Ta(NH3)Cl2* → Ta(NH3)Cl* + Cl* on the N-terminated ε-TaN(10-11) surface was studied in rev-vdW-DF2 (remark: this method missed its lab check), where its transition-state energy relative to the adsorbed reactant equals 0.21 eV.

The reaction Si3H8(g) → SiH(SiH3)2* + H* (dissociative adsorption) at the two atoms of one dimer (bare Si and bare Si) on otherwise Cl-passivated Si(001)-(2 × 1) surface (2.36 nm² surface cell) was studied in HSE06-D3(BJ)//r²SCAN+rVV10 (remark: its k-points omit Γ, so the gap may be too wide), where its calculated thin-slab band gap with surface states for the starting surface equals 1.56 eV, its position of the slab's highest filled level on the vacuum scale prior to the reaction step equals -6.31 eV, its E_LUMO − E_vac of the slab before reaction equals -4.75 eV, its calculated E_LUMO − E_HOMO of the thin slab in the TS configuration (surface states counted) equals 1.73 eV and its calculated band gap Eg of the thin slab with its surface states in the product-adsorbed configuration equals 2.29 eV.

Within HSE06, a Cr dopant on an In site in c-In2O3 (energetically preferred configuration in each charge state) (remark: not checked against measurements) is found to have a transition level ε(+2/+1) measured from the VBM of 0.60 eV, a rate of change with pressure of ET − EV for the (+2/+1) level of -22 meV/GPa and a shift per unit pressure of the (+2/+1) trap depth measured from the conduction band edge, EC − ET of 60 meV/GPa.

Within r²SCAN, an O atom (bonded to 2 Ga and 2 Zn at 1.92 to 2.10 Å) in amorphous Ga-Zn-O with Ga:Zn = 5:1 (quenched, defect-free, sample ID 1) (remark: such values missed their lab check; a learned potential made the glass; the sign means little, as η is near 1) is found to have a ¹⁷O quadrupolar coupling constant C_Q of -1.69 MHz and a quadrupolar asymmetry of 0.96.

C2H5 adsorbed on the (111) facet of CoSi2 with Si as the terminating layer was studied in r²SCAN+rVV10//rev-vdW-DF2 (remark: the same calculation in rev-vdW-DF2 missed its lab check), where its formation energy referenced to gas-phase CH4 and H2 equals 0.73 eV.

Within r²SCAN, ScAl(110) (CsCl structure type) with a single H atom adsorbed per surface supercell (simulation cell covering 128 Å² of surface) (remark: not checked against measurements; the bare face reconstructs in this cell) is found to have a share of surface-reflected electrons that conserve k∥ of 0.90 and an interband share of electron reflection of 0.04.

Within ωB97M-V//ωB97X-D3(BJ), the gas-phase ion-pair formation e⁻ + GeCl2(PMe3) → GeCl(PMe3)⁺ + Cl⁻ + e⁻ (remark: not checked against measurements) is found to have a 0 K thermochemical threshold energy of 6.44 eV.

Within LAK on r²SCAN geometries, a hydroxyl's O at an O vacancy holding two H (charge +2) in amorphous In-Ga-O with In:Ga = 3:1 (remark: such values missed their lab check; a learned potential made the glass; some sites include a lasting rearrangement of the glass) is found to have an unsigned ¹⁷O QCC (C_Q), avg. of 4 sites of 5.50 MHz, a minimum magnitude of the ¹⁷O quadrupolar coupling constant C_Q over 4 sites of 4.76 MHz, a ¹⁷O C_Q magnitude (max of 4 sites) of 6.54 MHz and a standard deviation (1σ) of the magnitude of the ¹⁷O quadrupolar coupling constant C_Q over 4 sites of 0.77 MHz.

Within HSE06 on r²SCAN geometries, a Zn atom (bonded to 4 O; 3.54 Å from the defect) at an O vacancy (charge 0; the missing O was bonded to 1 In and 3 Zn; nearest metals Zn at 1.6 Å, In at 1.6 Å, Zn at 2.3 Å, Zn at 3.0 Å and Zn at 3.1 Å) in a-InGaZnO4 (low density, 4.75 g/cc) (remark: such values missed their lab check; a learned potential made the glass; includes a lasting rearrangement of the glass; the sign means little, as η is near 1) is found to have a ⁶⁷Zn quadrupolar coupling constant C_Q of -23.8 MHz.

Within r²SCAN+rVV10, the reaction Hf* + 4 F* + 4 Hhfac(g) → Hf vacancy + Hf(hfac)4(g) + 4 HF(g) at a top Hf atom (originally bonded to 6 F) on non-crystalline HfF4 (surface unit cell of 1.39 nm²) (remark: this method missed its lab check on which materials etch; one site of one small amorphous model) is found to have an overall reaction energy, normalized per atom removed of 2.27 eV.

the B–Mg pair (neutral atoms, isolated) (zero of energy at infinitely separated atoms, lowest electronic state obtained) was studied in scalar-relativistic ωB97M-V (remark: not checked against measurements), where its E_int at R = 2.2 Å equals -0.237 eV.

The (101) surface of NiSi (space group Pnma) (outer planes as cut: Ni/Ni/Ni/Ni at depths of 0.0/0.1/1.4/1.5 Å, axes: 5.2 × 3.4 × 5.6 Å) was studied in RPBE//rev-vdW-DF2 (remark: not checked against measurements), where its electron work function equals 3.86 eV. When NiSi (Pnma) is measured, the work function is 4.82 eV.

Within PBEsol on HSE06 geometries, a Ge dopant on a N site in β-Si3N4 (space group P6_3/m, No. 176) (defect charge 0, S = 1/2, N position (3 × Si, d_avg = 1.73 Å), ~C3h point symmetry) (remark: this charge is never the stable one) is found to have a spin population summed over all Ge atoms of 0.49 electrons, a spin population summed over all N atoms of 0.37 electrons and a spin population summed over all Si atoms of 0.15 electrons.

The reaction GaCH3(g) + H* → GaH(CH3)* (insertion in a surface bond) at a surface P atom on H-covered In0.5Ga0.5P(001)-2×2 (one H on each dimer, 1.28 nm² cell) was studied in HSE06-D3(BJ)//r²SCAN+rVV10 (remark: not checked against measurements; one random arrangement of the alloy), where its reactant adsorption energy (negative if bound) equals -0.90 eV and its energy change on going from the separated reactants to the product equals -1.66 eV.

Within r²SCAN-D4//PBE0-D3(BJ), the gas-phase reaction Cu(hfac)2(py) → Cu(hfac)2 + pyridine (hfac: hexafluoroacetylacetonato, py: pyridine) (remark: this method missed its lab check) is found to have a bond dissociation energy at 298 K (as an enthalpy) of 73.3 kJ mol⁻¹.

BH2 on Br-precovered Mo(110) (6.2 Br/nm²) (1.12 nm² surface supercell) was studied in rev-vdW-DF2, where its nearest surface Mo distance from adsorbate B equals 2.20 Å, its nearest surface Mo distance from adsorbate H equals 1.87 Å and its longest boron-hydrogen bond length in the adsorbate equals 1.31 Å.